When the vacancy-mediated jump of one Nb solute atom into an adjacent vacant Ru site in hexagonal elemental ruthenium in P63/mmc (2.7 Å jump with fractional vector 1, 1, 0) is calculated with RPBE + a wind-force scattering model (remark: the same calculation in r2SCAN missed its lab check; its sign is often wrong in transition metals), the K (= Z*w·ρ, j ∥ jump direction, negative along the electron flow) is 109 uOhm cm.